Computed values

HISS run on Ni12Pd3Mn (space group P4/mmm) finished: total magnetic moment per atom = 0.96 μB/atom
vdW-DF2 run on Co2Ag2In3Sb3 (space group P3m1), under an applied pressure of 4 GPa finished: V/N = 23.7 Å³ per atom
HLE17 run on 3R-MoSe2 (space group R3m), +1% axial strain in the [0001] direction (remark: doubtful) finished: electron effective mass = 0.77 m0 [measured: MoSe2 (P63/mmc): electron mass = 0.8 m_e (monolayer)]
GGA-PBEsol run on SnAuSb (space group F-43m) finished: E_form = -0.08 eV atom⁻¹